Simulation summary

compound	case	functional	remark	result
Si in place of one Pd atom 4.5 Å below the Pd(111) surface	-	rev-vdW-DF2	this method missed its lab check on pure metals	E_f(Si_Pd) with respect to solid Si and Pd -1.94 eV
amorphous WO3, OH coverage 4.1 nm⁻² (native WOx model)	bis(ethylcyclopentadienyl)ruthenium adsorbed on a full inhibitor layer of (dimethylamino)trimethylsilane (bound by SiMe3(NMe2) + H* → SiC3H9* + C2H7N; 2.7 per nm²), in-plane cell area 1.46 nm²	transition-state theory on optB88-vdW//r2SCAN+rVV10	not checked against measurements; one patch of a glass that a learned potential made; with estimated vibrations	Arrhenius activation energy for molecular desorption (250 °C) 0.77 eV; decadic logarithm of the molecular desorption rate constant in s⁻¹ at 150 °C 9.1; decadic logarithm of the molecular desorption rate constant in s⁻¹ at 250 °C 10.9; decadic logarithm of the molecular desorption rate constant in s⁻¹ at 350 °C 12.0
adsorbed GaCl3 on amorphous HfO2 at an OH coverage of 6.7 groups per nm²	not dissociated, surface concentration 0.84E14 cm-2	rev-vdW-DF2//r2SCAN+rVV10	not checked against measurements; one small patch, and a learned potential made the glass; counts from the monomer, though the vapour can be largely dimers; a bond of the surface opens	adsorbate binding energy Eb (more negative = stronger binding) -2.05 eV
Si(001) surface covered with Si4O5N2	Si dangling bond (backed by three Si, a centre of the Pb family) with added H near the interface, 0.9 Å on the silicon side of interface no. 1	r2SCAN	one site in one model; a lower structure may be missing; the same calculation in HSE06 missed its lab check	dissociation energy for release of a free H atom, defect charge q = 0 in both initial and final states 3.20 eV; binding energy Eb with respect to a free H atom (EF at the Si VBM, Eb > 0 if bound) 3.20 eV; binding energy referenced to a single H atom in vacuum (Fermi level midway between the Si VBM and CBM, positive for exothermic binding) 3.20 eV; H detachment energy to a free atom (electron chemical potential at the Si conduction band bottom, positive if bound) 3.20 eV
breakdown of CHNH already adsorbed on cobalt (0001) into CH* and NH*	-	rev-vdW-DF2	the saddle has no imaginary mode on a rigid slab	stretched C-N bond length in the TS geometry (bond breaking) 1.95 Å; net atomic Bader charges summed over the adsorbate in the transition state -0.97 e; ZPE correction to Ea,fwd -0.07 eV
β-N4Si3	phosphorus replacing nitrogen, charge +2, C3 symmetry, atom: the defect's P, with 1 N and 3 Si as neighbours	r2SCAN	-	highest local vibrational mode (LVM) frequency with only this atom allowed to move 508 cm^-1; middle principal Einstein frequency of the atom with the rest of the lattice held fixed 507 cm^-1; lowest vibrational wavenumber from the single-atom partial Hessian (all other atoms frozen) 388 cm^-1
oP10-B4Cr	at the r2SCAN equilibrium geometry, lattice constants ordered c < a < b	PBEsol	-	ballistic-limit conductance per cross-sectional area, current crossing the (111) plane 0.158 ×10¹⁵ S/m²
InP(110) (clean surface)	reaction AsH3(g) → AsH2* + H* (dissociative adsorption; AsH2 goes to the In atom and H to the P atom) at two top atoms that surface each other across a trough (bare In and bare P), A_cell = 1.47 nm²	r2SCAN+rVV10	its k-points omit Γ, so the gap may be too wide	highest occupied level of the slab relative to the vacuum level before the reaction -5.61 eV; slab ε_LUMO referenced to the vacuum level (before reaction) -3.66 eV
the gas-phase dissociative electron attachment e⁻ + C3F6 → CF3CFCF⁻ + F	parent molecule: hexafluoropropene	PBE0-D3(BJ)//ωB97X-D3(BJ)	not checked against measurements	Eth (thermochemical, 0 K) 2.78 eV
aqueous-phase Si–O bond scission by HF + H3O⁺ in the SiO2 model cluster Si(OH)F2-OSi(OH)3	3 more waters included explicitly, 1 mol dm⁻³ etchant with its components already associated, proceeds associatively	LC-ωPBE-D3(BJ)/SMD//B3LYP-D4	this method missed its lab check	ΔGRC relative to isolated reactants (T = 25 °C) 22.7 kJ/mol; G(TS1) − G(separated reactants) for Si–F formation at 25 °C 41.8 kJ/mol; free-energy difference at 25 °C (first intermediate, an adduct, minus separated reactants) 18.6 kJ/mol; ΔG(separated reactants → TS2) at 25 °C (H transfer) 40.1 kJ/mol; Gibbs free energy of the second intermediate (adduct) relative to the separated reactants at 25 °C 38.1 kJ/mol; ΔG‡ for Si-O bond cleavage via TS3 measured from the separated reactants at 25 °C 46.9 kJ/mol
reaction AlCl3(g) → 1/2 [AlCl3]2(g)	-	RPBE//rev-vdW-DF2	this method missed its lab check, putting depositions too far uphill	reaction energy (electronic) -0.46 eV; ΔG at 200 °C with each gas at 1 bar -0.05 eV; ΔG at 300 °C with each gas at 1 bar 0.03 eV; ΔG at 400 °C with each gas at 1 bar 0.11 eV
C2H5 on the Ni/Si-terminated NiSi(010) surface (b < a < c setting)	-	rev-vdW-DF2	this method missed its lab check	formation energy w.r.t. CH4(g) + H2(g) 0.37 eV